DFT results

[HSE06 on r²SCAN geometries] Si [No. 227], Si-site Ti impurity at the 30-degree Shockley partial dislocation, Burgers vector 1/6⟨112⟩, line along ⟨110⟩, glide plane (111), core structure: glide set, with its core atoms paired along the line, one defect per 15.4 Å of line (remark: the same calculation in r2SCAN missed its lab check): binding energy to the dislocation (positive if they attract, charge 0) = 0.97 eV
[DFT (r2SCAN)] GaN [No. 186], Cu interstitial at a threading edge dislocation, Burgers vector 1/3⟨11-20⟩, line along [0001], glide plane (1-100), core structure: 5/7 ring, one defect per 10.4 Å of line (remark: this method missed its lab check in Si): binding energy to the dislocation (positive if they attract, Fermi level 1.14 eV above the valence band) = 3.60 eV, binding energy to the dislocation (positive if they attract, Fermi level 1.99 eV above the valence band) = 4.82 eV